Q: What does PBEsol give for tetragonal CaZnGa3 (100) in I4mm, no. 107 (4.1 Å film)?
A: The density of states within about 0.2 eV of the Fermi level is 0.507 states/eV per atom.

Q: What does LDA give for orthorhombic Ir3Rh3Pt2Al8 in Fmm2, no. 42 (remark: doubtful: it includes the strain energy of another functional's geometry)?
A: The energy of formation is -1.01 eV per atom.

Task: estimate the HSE06 result for a Pt_i[0] center in tetragonal Sr2RhPt3Si4 in P-4m2, no. 115 (30-atom cell).
Answer: density of states within about 0.4 eV of the Fermi level 0.358 states/eV per atom

Q: What does r²SCAN give for a La_Ca center in tetragonal Sr2CaCu2 in P4/mbm, no. 127 (1 in 6)?
A: The density of states within about 0.4 eV of the Fermi level is 0.673 states/eV per atom.

Task: estimate the r2SCAN+D3(BJ) result for monoclinic Nb2Mo3Se10 in Cm, no. 8.
Answer: density of states within about 0.4 eV of the Fermi level 0.280 states/eV per atom

Task: estimate the LDA result for monoclinic MoOI3Cl in Cm, no. 8.
Answer: energy of formation -1.37 eV per atom

Q: What does HISS give for orthorhombic ordered Mn2Ga0.5Al0.5 (100) in Cmmm, no. 65 (7.8 Å film)?
A: The density of states within about 0.2 eV of the Fermi level is 0.291 states/eV per atom and the largest spin moment on one atom is 4.005 μB.

Task: estimate the r²SCAN result for a Pt_Pd[0] center in tetragonal PtPdAgGa in P4mm, no. 99 (32-atom cell).
Answer: density of states within about 0.4 eV of the Fermi level 0.249 states/eV per atom

Task: estimate the r2SCAN+SOC result for monoclinic PtPdZn4 (100) in C2/m, no. 12 (12.2 Å film).
Answer: work function 3.93 eV

Q: What does r2SCAN+SOC give for the (100) surface of Pd8GaTe2 in P-1 (8.1 Å film) (remark: doubtful: it includes the strain energy of another functional's geometry)?
A: The surface energy is 1.02 J/m².

Task: estimate the HISS result for monoclinic Y2Cu2O5 (010) in C2/m, no. 12 (5.8 Å film) (remark: doubtful: this k-mesh is coarse for a metal).
Answer: electron affinity 4.12 eV

Task: estimate the HISS result for a P_S center in monoclinic KAuCdS2 in P2/c, no. 13 (1 in 12) (remark: doubtful).
Answer: computed widest gap near the Fermi level 1.672 eV

Q: What does HSE06 give for trigonal In4Al19GeAs4Sb20 in P3m1, no. 156 (remark: doubtful)?
A: The largest spin moment on one atom is 0.000 μB.

Q: What does PBEsol give for the (101) surface of Rb2Hg2SnI4 in I4/mmm (6.3 Å film)?
A: The electron affinity is 3.56 eV.

Q: What does PBEsol give for a (010)-cut slab of Ta2NbAsP2 (about 15 Å thick ({10-10} on the underlying hexagonal axes), with Mo for the outermost Ta)?
A: The work function is 4.48 eV.

Q: What does LDA give for cubic Ti6CSb2 (111) in Fm-3m, no. 225 (4.8 Å film)?
A: The work function is 3.86 eV.